Computed values

Task: estimate the r²SCAN+D3(BJ) result for alpha-Bi2SeO5 (Aem2) (+1.6% uniaxial strain along [001], other dimensions held).
Answer: energy relative to the unstrained cell 1.354 meV/atom and uniaxial stress, positive in tension 1.694 GPa

Q: What does GGA-PBEsol give for HfIrSb (#216) (at the lattice parameters of TiIrSb)?
A: The calculated smallest direct gap is 1.740 eV.

Task: estimate the PET-OMat-S (machine-learned potential) result for Ta2AlC (#160).
Answer: lowest optical phonon at the zone centre (negative if imaginary) 129.5 cm⁻¹

Task: estimate the vdW-DF-C09 result for Mg2LaAg (F-43m).
Answer: density of states within about 0.2 eV of the Fermi level 0.480 states/eV per atom and mean Fermi velocity 3.589 10⁵ m/s

Q: What does GGA-PBEsol give for Ba2Ag2CoO2Se2 (#139)?
A: The formation energy is -1.28 eV per atom.

Task: estimate the r²SCAN+D3(BJ) result for InSe (#12).
Answer: calculated band gap 0.77 eV
Experiment gives InSe (phase not stated) a band gap of 1.32 eV (0 K).

Task: estimate the GGA-PBEsol result for Sr2CdAsSb (Cmc21) (+0.5% biaxial strain in the (010) plane).
Answer: volume 30.5 Å³ per atom

Task: estimate the r²SCAN result for TaNb2Au6 (#166) (at 8 gigapascals).
Answer: change in volume -3.567 %

Task: estimate the HSEsol result for Ti3Zn2Si (#123).
Answer: calculated band gap 0.00 eV

Q: What does PET-MAD-S 1.6 (machine-learned potential) give for Hf3InB (#221)?
A: The lowest optical phonon at the zone centre (negative if imaginary) is 108.9 cm⁻¹.

Q: What does r²SCAN give for BaSrAg4Ge2Si2 (#38) (under biaxial strain of +1.5% in the (001) plane)?
A: The lattice constant a is 6.469 Å, the lattice constant b is 6.483 Å, the lattice constant c is 10.49 Å, the density is 6.477 g/cm³, the mean distance to the nearest neighbour is 2.703 Å and the shortest distance from Ba to its first shell of neighbours is 3.431 Å.

Task: estimate the r²SCAN result for AgZnVO4 (#82) (under biaxial strain of +1.6% in the (100) plane).
Answer: volume 15.4 Å³ per atom

Q: What does HISS give for CuGePS (#160) (sheared by +2.25% between the [1-100] and [11-20] axes) (remark: doubtful)?
A: The calculated band gap is 0.85 eV.

Q: What does r²SCAN give for ScIrGa (#187)?
A: The formation energy is -0.88 eV per atom.

Task: estimate the r²SCAN result for AlInGa2N3As (Cm).
Answer: volume 14.5 Å³ per atom

Task: estimate the GGA-PBEsol result for Ta2GaC (R3m).
Answer: density of states within about 0.2 eV of the Fermi level 0.344 states/eV per atom and mean Fermi velocity 5.521 10⁵ m/s